DFT results

Calculations on an O atom (bonded to 3 Ga; 2.76 Å from the defect) at an O vacancy (charge 0; the missing O was bonded to 1 In and 2 Ga; nearest metals Ga at 1.6 Å, In at 1.7 Å, Ga at 2.5 Å, Zn at 3.0 Å and Ga at 3.5 Å) in low-density a-InGaZnO4 (ρ = 5.53 g/cm³) with HSE06 on r2SCAN geometries (remark: such values missed their lab check; a learned potential made the glass) yield a C_Q(¹⁷O) of 5.24 MHz.